a-SiO2 slab with 4.1 surface OH per nm², reaction O-H* + HfCl4 → O-HfCl3* + HCl at a full inhibitor layer of trimethoxy(propyl)silane (bound by Si(nPr)(OMe)3 + H* → SiC5H13O2* + CH4O; 2.8 per nm²), less one molecule per cell,, 1.45 nm² cell, gas at 10 Pa
functional: transition-state theory on r2SCAN+rVV10
remark: not checked against measurements; an unconfirmed saddle; one patch of a glass that a learned potential made; the separated products may be too high; the slab has a lower form; with estimated vibrations
log10 of the net rate per site in s⁻¹ at 150 °C, ignoring competing reactions: 4.2
log10 of the net rate per site in s⁻¹ at 250 °C, ignoring competing reactions: 4.1
log10 of the net rate per site in s⁻¹ at 350 °C, ignoring competing reactions: 4.1